DFT results

crystal; symmetry; theory; stiffness matrix element C46 [GPa]
CaMg3In2; C2/m; r2SCAN; 0.7